Calculated properties

We ran scalar-relativistic LDA on an isolated pair of neutral O and Rb atoms (lowest electronic state found, classical scattering by the repulsive part of the potential, by centre-of-mass energy) (remark: not checked against measurements) and found that its σm at 100 eV is 2.59 Å², its σm at 300 eV is 1.58 Å², its σm at 1000 eV is 0.752 Å² and its σm at 3000 eV is 0.334 Å².

We ran scalar-relativistic MP2 on a two-atom system of uncharged Na and Mn in free space (vs. Ecm, classical scattering on the repulsive part of V(r), lowest state found) (remark: not checked against measurements; less sure, as one determinant describes the pair poorly) and found that its σm at 100 eV is 2.81 Å², its σm at 300 eV is 1.51 Å², its σm at 1000 eV is 0.697 Å² and its σm at 3000 eV is 0.319 Å².

When a two-atom system of uncharged H and Zn in free space (vs. Ecm, classical scattering on the repulsive part of V(r), lowest state found) is calculated with scalar-relativistic CCSD(T) (remark: not checked against measurements), the σm at 100 eV is 0.763 Å², the σm at 300 eV is 0.349 Å², the σm at 1000 eV is 0.127 Å² and the σm at 3000 eV is 0.0391 Å².

When an isolated pair of neutral In and Xe atoms (lowest electronic state found, classical scattering by the repulsive part of the potential, by centre-of-mass energy) is calculated with scalar-relativistic MP2 (remark: not checked against measurements; less sure, as one determinant describes the pair poorly), the σm at 1000 eV is 2.12 Å² and the σm at 3000 eV is 1.13 Å².

We ran scalar-relativistic MP2 on a two-atom system of uncharged H and Ne in free space (vs. Ecm, classical scattering on the repulsive part of V(r), lowest state found) (remark: not checked against measurements) and found that its σm at 100 eV is 0.406 Å², its σm at 300 eV is 0.170 Å² and its σm at 1000 eV is 0.0476 Å².

When a two-atom system of uncharged As and Lu in free space (vs. Ecm, classical scattering on the repulsive part of V(r), lowest state found) is calculated with scalar-relativistic CCSD(T) (remark: not checked against measurements), the σm at 100 eV is 4.64 Å², the σm at 300 eV is 2.96 Å² and the σm at 1000 eV is 1.67 Å².

When an isolated pair of neutral La and W atoms (lowest electronic state found, classical scattering by the repulsive part of the potential, by centre-of-mass energy) is calculated with scalar-relativistic MP2 (remark: not checked against measurements; far from CCSD(T), as second order isn't enough), the σm at 100 eV is 5.49 Å².

We ran scalar-relativistic MP2 on a two-atom system of uncharged Sb and Ba in free space (vs. Ecm, classical scattering on the repulsive part of V(r), lowest state found) (remark: not checked against measurements) and found that its σm at 100 eV is 6.35 Å², its σm at 300 eV is 3.92 Å², its σm at 1000 eV is 2.17 Å² and its σm at 3000 eV is 1.14 Å².

We ran scalar-relativistic ωB97M-V on an isolated pair of neutral H and V atoms (lowest electronic state found, classical scattering by the repulsive part of the potential, by centre-of-mass energy) (remark: not checked against measurements) and found that its σm at 100 eV is 0.783 Å², its σm at 300 eV is 0.354 Å², its σm at 1000 eV is 0.113 Å² and its σm at 3000 eV is 0.0309 Å².

When a two-atom system of uncharged Se and Pd in free space (vs. Ecm, classical scattering on the repulsive part of V(r), lowest state found) is calculated with scalar-relativistic Hartree-Fock (remark: not checked against measurements), the σm at 100 eV is 4.48 Å², the σm at 300 eV is 2.93 Å², the σm at 1000 eV is 1.61 Å² and the σm at 3000 eV is 0.847 Å².

When a two-atom system of uncharged N and Tc in free space (vs. Ecm, classical scattering on the repulsive part of V(r), lowest state found) is calculated with scalar-relativistic ωB97M-V (remark: not checked against measurements), the σm at 100 eV is 2.38 Å², the σm at 300 eV is 1.50 Å², the σm at 1000 eV is 0.745 Å² and the σm at 3000 eV is 0.332 Å².

We ran scalar-relativistic MP2 on a two-atom system of uncharged P and Zr in free space (vs. Ecm, classical scattering on the repulsive part of V(r), lowest state found) (remark: not checked against measurements) and found that its σm at 100 eV is 3.89 Å², its σm at 300 eV is 2.33 Å², its σm at 1000 eV is 1.12 Å² and its σm at 3000 eV is 0.535 Å².